First-principles data

## Ge3SiO8 [P2/m], +1% biaxial strain in the (100) plane
HSE06@PBE results
theoretical E_g (direct): 4.054 eV

## HfSn3S7Se [P3m1]
PBE+D3(BJ) results
theoretical E_g (direct): 1.216 eV